DFT results

Calculations on NaGaSi2O6 (C2/c) (at 300 K) with DFT-r2SCAN yield a lattice thermal conductivity (a) of 5.6 W/(m K), a lattice thermal conductivity (b) of 5.8 W/(m K) and a lattice thermal conductivity (c) of 8.9 W/(m K).
With r2SCAN+rVV10, we obtain for monoclinic La4N2Te2S (C2/m, no. 12) (T/K = 600) a lattice thermal conductivity (a) of 1.4 W/(m K), a lattice thermal conductivity (b) of 2.7 W/(m K) and a lattice thermal conductivity (c) of 1.2 W/(m K).
With r2SCAN+rVV10, we obtain for SrAu2S2 (I41/amd) (at 300 K) a lattice thermal conductivity of 1.9 W/(m K), an isotopically pure lattice thermal conductivity of 1.9 W/(m K), a lattice thermal conductivity in 100 nm grains of 1.5 W/(m K), a lattice thermal diffusivity of 1.2 mm²/s, an isochoric heat capacity of 1.63 MJ/(m³ K) and a heat capacity weighted anharmonic linewidth percent of frequency of 2.4.
With DFT-r2SCAN, we obtain for cubic Rh3VS4 (P-43m, no. 215) (T/K = 300) (remark: metallic, and in good metals electrons carry most of the heat; the lattice part leaves out scattering by electrons, so may be too high) a lattice thermal conductivity of 2.4 W/(m K), an isotopically pure lattice thermal conductivity of 2.4 W/(m K), a lattice thermal conductivity in 100 nm grains of 1.8 W/(m K), a lattice thermal diffusivity of 1.4 mm²/s, an isochoric heat capacity of 1.78 MJ/(m³ K) and a heat capacity weighted anharmonic linewidth percent of frequency of 2.4.
Calculations on orthorhombic Rb2LiAsO4 (Cmc2_1, no. 36) (T/K = 300) with DFT-r2SCAN yield a lattice thermal conductivity (a) of 1.2 W/(m K), a lattice thermal conductivity (b) of 0.73 W/(m K) and a lattice thermal conductivity (c) of 0.97 W/(m K).
In the lab, WSe2 (phase not stated) shows a thermal conductivity of 40 W/(m K) (in the basal plane, 298 K, two-dimensional sample) and a thermal conductivity of 0.05 W/(m K) (along c, record low value, not typical of bulk crystal). With r2SCAN+rVV10, we obtain for hexagonal tungsten diselenide (WSe2) (P6_3mc, no. 186) (T/K = 300) a lattice thermal conductivity (a) of 57 W/(m K), a lattice thermal conductivity (b) of 57 W/(m K) and a lattice thermal conductivity (c) of 1.5 W/(m K).
With DFT-r2SCAN, we obtain for ZnTa2O6 (Pbcn) (at 300 K) a lattice thermal conductivity of 3.2 W/(m K), an isotopically pure lattice thermal conductivity of 3.2 W/(m K), a lattice thermal conductivity in 100 nm grains of 2.5 W/(m K), a lattice thermal diffusivity of 1.1 mm²/s, an isochoric heat capacity of 2.78 MJ/(m³ K) and a heat capacity weighted anharmonic linewidth percent of frequency of 2.9.
With DFT-r2SCAN, we obtain for orthorhombic SbOF3 (P2_12_12_1, no. 19) (T/K = 600) a lattice thermal conductivity (a) of 1.1 W/(m K), a lattice thermal conductivity (b) of 1.0 W/(m K) and a lattice thermal conductivity (c) of 1.2 W/(m K).